{"compound": "bare NiSi(010), in the setting Pnma, whose b is the shortest axis", "system": "reaction Ru(tmm)(CO)3 → Ru(tmm)(CO)2* + CO* (Ru(tmm)(CO)3 = tricarbonyl(trimethylenemethane)ruthenium) at a full inhibitor layer of aniline (bound by aniline → C6H6N* + H*; 2.7 per nm²), less one molecule per cell,, 1.13 nm² cell", "method": "optB88-vdW//r2SCAN+rVV10", "remark": "not checked against measurements; other bonds change too; the slab has a lower form; the top may be a constrained point on the way into the layer", "E_TS relative to the separated reactants [eV]": -0.09, "transition-state destabilization by the inhibitor (positive if raised), inhibited minus uninhibited surface at their respective best sites [eV]": 1.05}
{"compound": "gaseous OsS2", "system": "name: osmium disulfide", "method": "CCSD(T)//ωB97X-D3(BJ)", "remark": "not checked against measurements", "VIE [eV]": 8.63, "EA_ad [eV]": 2.93}
{"compound": "copper", "space_group": "Fm-3m", "system": "vacancy-assisted Na migration, substitutional on the Cu site, paired with V_Cu", "method": "RPBE on r2SCAN geometries", "remark": "the same calculation in r2SCAN missed its lab check on differences between solutes", "activation energy for diffusion including vacancy formation, thermal equilibrium vacancies [eV]": 1.31, "activation energy of diffusion at a fixed vacancy concentration [eV]": 0.35}
{"compound": "amorphous InGaZnO4 cooled from the melt at 270 K/ps", "system": "Zn atom (bonded to 5 O; 3.88 Å from the defect) at an O vacancy (charge 0; the missing O was bonded to 1 In, 1 Ga and 2 Zn; nearest metals Ga at 1.5 Å, Zn at 1.8 Å, In at 2.3 Å, Zn at 2.6 Å and Ga at 3.4 Å)", "method": "LAK on r2SCAN geometries", "remark": "such values missed their lab check; a learned potential made the glass; the structure isn't a minimum in HSE06; includes a lasting rearrangement of the glass", "⁶⁷Zn NMR quadrupolar coupling parameter C_Q [MHz]": 18.2}
{"compound": "osmium", "space_group": "P63/mmc", "system": "freestanding [10-10]-oriented nanowire, 0.55 nm in diameter,, 8 atoms in one repeat length", "method": "RPBE on rescaled r2SCAN geometries", "remark": "not checked against measurements", "formation energy per atom relative to the parent bulk crystal at 0 K [eV atom⁻¹]": 2.186, "effective surface energy γ_eff at 0 K (excess energy per nominal area) [J/m^2]": 3.36}
{"compound": "one Cu atom on free-standing monolayer 1H-MoS2 with O in place of one S of the upper face", "method": "HSE06+rVV10 on r2SCAN+rVV10 geometries", "remark": "the same calculation in r2SCAN+rVV10 missed its lab check", "−ΔE_ads at the most stable site, relative to the free atom [eV]": 1.40, "energy at the penetration transition state, referenced to the free atom [eV]": 2.88, "most favourable site energy, adatom on the perfect sheet taken as zero [eV]": -0.03, "energy change from an adatom on the pristine sheet to the transition state for crossing the sheet [eV]": 4.25}
{"compound": "α-cristobalite SiO2(101) with 4.9 single silanols per nm²", "system": "etch step (*O)Si(CH3)3 + HCl(g) → *OH + SiCl(CH3)3(g) (HCl breaking the last Si-O back bond), 1.63 nm² cell", "method": "HSE06-D3(BJ)//r2SCAN+rVV10", "remark": "r2SCAN+rVV10 missed its lab check on barriers", "intrinsic activation barrier (referenced to the adsorbed reactants) [eV]": 1.18, "TS energy relative to isolated reactants [eV]": 0.92, "reverse barrier from the adsorbed products [eV]": 1.19, "effective barrier (largest energy rise from an earlier to a later state along the pathway, including desorption) [eV]": 1.18}
{"compound": "Si0.5Ge0.5(100)-2×1 with 1 ML of H (one on every dimer atom)", "system": "reacted CH2 (turned into CH3 (with H from the slab, on Si)), surface coverage 0.82 nm⁻²", "method": "r2SCAN on r2SCAN+rVV10 geometries", "remark": "one random arrangement of the alloy; other products may be lower", "ΔE_vac relative to the adsorbate-free surface [eV]": -0.16}